Formula  Case  Theory  Remark  Binding energy of occupied level 20 counted down from the HOMO, degenerate levels counted once [eV]  Binding energy of occupied level 21 counted down from the HOMO, degenerate levels counted once [eV]  Binding energy of occupied level 22 counted down from the HOMO, degenerate levels counted once [eV]  Binding energy of occupied level 23 counted down from the HOMO, degenerate levels counted once [eV]  Binding energy of occupied level 24 counted down from the HOMO, degenerate levels counted once [eV]
gaseous Mg(OH)(dmap)  name: (1-dimethylamino-2-propoxo)(hydroxo)magnesium  G0W0@ωB97X-D3(BJ)//ωB97X-D3(BJ)  not checked against measurements  23.8  24.1  28.5  28.8  29.7